Simulation summary

| Crystal | Space group | Case | Theory | Atomic volume [Å^3/atom] |
|---|---|---|---|---|
| ordered AlAs$_{0.8}$Sb$_{0.2}$ | I-4m2 | +0.5% (001) biaxial strain | PET-MAD-S 1.6 (machine-learned potential) | 24 |